At the r2SCAN meta-GGA level, N at the Σ5 (001) twist boundary in body-centred cubic Mo (most energetically favourable site, 1 impurity atom per 0.99 nm²) shows a distance from the N solute to the nearest Mo atom of 2.10 Å, a N solute charge from Bader analysis of -1.50 e and a Voronoi volume of the N solute of 10.0 Å^3.
At the r2SCAN meta-GGA level, N at the coincidence interface of Mo(110) with N-terminated wurtzite AlN(000-1) (energetically preferred site, 0.84 nm² of interface per solute atom, 6:5 surface cells matched at 19.5°, mismatch strain of 1.4% and -0.6% taken up by AlN) (remark: an idealized interface, with no sites tried inside the AlN) shows a distance from the N solute to the nearest Mo atom of 1.99 Å, a shortest N-N distance from the solute of 2.64 Å, a N solute charge from Bader analysis of -1.44 e and a Voronoi volume of the N solute of 9.8 Å^3.
According to r2SCAN meta-GGA, N at the coincidence-site interface joining Mo(110) to TiN(001) (energetically preferred site, 0.84 nm² of interface per solute atom, 12:10 surface cells matched at 26.2°, mismatch strain of -1.9% and -4.1% taken up by TiN) (remark: an idealized interface, with no sites tried inside the TiN) has a distance from the N solute to the nearest Mo atom of 2.02 Å, a distance from the N solute to the nearest Ti atom of 2.08 Å, a N solute charge from Bader analysis of -1.54 e and a Voronoi volume of the N solute of 10.3 Å^3.